Compound; Symmetry; System; Functional; Remark; Result
HfZrO4; Cmmm; Sc on Hf's site; DD-RSH-CAM; "a lower state may be missing; this method missed its lab check on levels"; "ZPL energy for electron capture by the 0 charge state 5.03 eV; structural relaxation energy after a defect of charge 0 captures an electron 1.63 eV; ⟨ħω⟩ (e⁻ capture, initial q = 0) 51 meV; lower bound on the Huang–Rhys factor S for electron capture in charge state 0 32.0; classical barrier for electron capture by multiphonon emission at a center of charge 0 1.77 eV; emission maximum assuming radiative electron capture by a center of charge 0 3.40 eV"
2H-molybdenum disulphide; #194; Ca_Mo center; DD-RSH-CAM; the carriers may be the host's own; "zero-phonon line energy E_ZPL for capture of a hole by the defect with charge -2 0.78 eV; relaxation energy E_rel (hole capture, initial charge -2) 0.04 eV; luminescence band maximum for radiative capture of a hole by the defect with charge -2 0.74 eV; full width at half maximum of the emission band at 300 K for hole capture at charge -2 0.11 eV"
Si2ON2; Cmc21; Se on O's site; DD-RSH-CAM; -; "ZPL energy for electron capture by the +1 charge state 6.51 eV; structural relaxation energy after a defect of charge +1 captures an electron 1.06 eV; ⟨ħω⟩ (e⁻ capture, initial q = +1) 68 meV; classical barrier for electron capture by multiphonon emission at a center of charge +1 6.97 eV; emission maximum assuming radiative electron capture by a center of charge +1 5.45 eV; spectral width of the emission at T = 300 K (e⁻ capture, initial q = +1) 0.68 eV"
3C-silicon carbide; #216; Re_C center; r2SCAN with HSE06 band edges; -; "ZPL energy for electron capture by the +2 charge state 1.35 eV; structural relaxation energy after a defect of charge +2 captures an electron 0.27 eV; ⟨ħω⟩ (e⁻ capture, initial q = +2) 76 meV; lower bound on the Huang–Rhys factor S for electron capture in charge state +2 3.6; classical barrier for electron capture by multiphonon emission at a center of charge +2 1.05 eV; spectral width of the emission at T = 300 K (e⁻ capture, initial q = +2) 0.36 eV"
alpha-aluminum oxide; #167; Er_Al center; DFT-HSE06; -; "ZPL energy for electron capture by the +1 charge state 7.73 eV; structural relaxation energy after a defect of charge +1 captures an electron 1.57 eV; ⟨ħω⟩ (e⁻ capture, initial q = +1) 81 meV; lower bound on the Huang–Rhys factor S for electron capture in charge state +1 19.4; classical barrier for electron capture by multiphonon emission at a center of charge +1 6.02 eV; emission maximum assuming radiative electron capture by a center of charge +1 6.16 eV"
tetragonal PbTiO3; P4mm; Co on Ti's site; DFT-HSE06; this method missed its lab check on levels; "ZPL energy for electron capture by the -1 charge state 1.80 eV; structural relaxation energy after a defect of charge -1 captures an electron 1.15 eV; ⟨ħω⟩ (e⁻ capture, initial q = -1) 74 meV; lower bound on the Huang–Rhys factor S for electron capture in charge state -1 15.6; classical barrier for electron capture by multiphonon emission at a center of charge -1 0.09 eV"
2H-MoSe2; P63/mmc; As on Mo's site; r2SCAN+rVV10 with HSE06 band edges; this method missed its lab check on levels; "ZPL energy for electron capture by the 0 charge state 0.78 eV; structural relaxation energy after a defect of charge 0 captures an electron 0.03 eV; spectral width of the emission at T = 300 K (e⁻ capture, initial q = 0) 0.09 eV"
β-silicon nitride; -; Al_Si center; DFT-HSE06; not checked against measurements; "ZPL energy for electron capture by the 0 charge state 5.16 eV; structural relaxation energy after a defect of charge 0 captures an electron 0.87 eV; ⟨ħω⟩ (e⁻ capture, initial q = 0) 90 meV; lower bound on the Huang–Rhys factor S for electron capture in charge state 0 9.7; classical barrier for electron capture by multiphonon emission at a center of charge 0 5.25 eV; emission maximum assuming radiative electron capture by a center of charge 0 4.28 eV"
boron nitride; #216; Sb_B center; DFT-HSE06; -; "zero-phonon line energy E_ZPL for capture of a hole by the defect with charge +1 3.92 eV; relaxation energy E_rel (hole capture, initial charge +1) 0.99 eV; avg. phonon energy (h⁺ capture at q = +1) 108 meV; HR factor S, lower limit (h⁺ capture, charge state +1) 9.1; classical barrier ΔEb for non-radiative hole capture in the +1 charge state 2.19 eV; luminescence band maximum for radiative capture of a hole by the defect with charge +1 2.94 eV"
monoclinic hafnia; #14; Ru_Hf center; r2SCAN with HSE06 band edges; -; "ZPL energy for electron capture by the 0 charge state 2.88 eV; structural relaxation energy after a defect of charge 0 captures an electron 0.82 eV; ⟨ħω⟩ (e⁻ capture, initial q = 0) 74 meV; lower bound on the Huang–Rhys factor S for electron capture in charge state 0 11.0; classical barrier for electron capture by multiphonon emission at a center of charge 0 1.29 eV; spectral width of the emission at T = 300 K (e⁻ capture, initial q = 0) 0.61 eV"
ordered Ga0.125Al0.875N; #8; C_Al center, ordered alloy, Wyckoff position 4b, coordinated by 4 N at an average distance of 1.89 Å; DD-RSH-CAM; this method missed its lab check on levels; "zero-phonon line energy E_ZPL for capture of a hole by the defect with charge 0 4.25 eV; relaxation energy E_rel (hole capture, initial charge 0) 1.13 eV; avg. phonon energy (h⁺ capture at q = 0) 84 meV; classical barrier ΔEb for non-radiative hole capture in the 0 charge state 2.14 eV; luminescence band maximum for radiative capture of a hole by the defect with charge 0 3.12 eV; full width at half maximum of the emission band at 300 K for hole capture at charge 0 0.75 eV"
B-tantala; -; Al_i center; r2SCAN with HSE06 band edges + a polaron self-interaction correction; a lower state may be missing; "zero-phonon line energy E_ZPL for capture of a hole by the defect with charge +2 4.03 eV; relaxation energy E_rel (hole capture, initial charge +2) 0.82 eV; avg. phonon energy (h⁺ capture at q = +2) 83 meV; HR factor S, lower limit (h⁺ capture, charge state +2) 9.9; classical barrier ΔEb for non-radiative hole capture in the +2 charge state 3.15 eV; full width at half maximum of the emission band at 300 K for hole capture at charge +2 0.64 eV"
rutile TiO2; P42/mnm; interstitial Ni; r2SCAN with HSE06 band edges; a lower state may be missing; "ZPL energy for electron capture by the +3 charge state 1.77 eV; structural relaxation energy after a defect of charge +3 captures an electron 0.75 eV; ⟨ħω⟩ (e⁻ capture, initial q = +3) 75 meV; lower bound on the Huang–Rhys factor S for electron capture in charge state +3 10.0; classical barrier for electron capture by multiphonon emission at a center of charge +3 0.35 eV; spectral width of the emission at T = 300 K (e⁻ capture, initial q = +3) 0.59 eV"
beta-Ga2O3; C2/m; Be on Ga's site, on the 4i site with 4 O neighbours at a mean 1.85 Å; DD-RSH-CAM; this method missed its lab check on levels; "ZPL energy for electron capture by the 0 charge state 3.12 eV; structural relaxation energy after a defect of charge 0 captures an electron 1.74 eV; ⟨ħω⟩ (e⁻ capture, initial q = 0) 58 meV; lower bound on the Huang–Rhys factor S for electron capture in charge state 0 29.9; classical barrier for electron capture by multiphonon emission at a center of charge 0 0.27 eV; emission maximum assuming radiative electron capture by a center of charge 0 1.38 eV"
cubic dysprosia; -; N_O center; DFT-HSE06; not checked against measurements; "ZPL energy for electron capture by the 0 charge state 3.10 eV; structural relaxation energy after a defect of charge 0 captures an electron 1.10 eV; ⟨ħω⟩ (e⁻ capture, initial q = 0) 48 meV; lower bound on the Huang–Rhys factor S for electron capture in charge state 0 22.9; classical barrier for electron capture by multiphonon emission at a center of charge 0 0.91 eV; emission maximum assuming radiative electron capture by a center of charge 0 2.00 eV"
aluminum nitride; -; Pt_Al center; DFT-HSE06; -; "zero-phonon line energy E_ZPL for capture of a hole by the defect with charge -1 2.82 eV; relaxation energy E_rel (hole capture, initial charge -1) 0.62 eV; avg. phonon energy (h⁺ capture at q = -1) 73 meV; HR factor S, lower limit (h⁺ capture, charge state -1) 8.5; classical barrier ΔEb for non-radiative hole capture in the -1 charge state 1.98 eV; luminescence band maximum for radiative capture of a hole by the defect with charge -1 2.21 eV"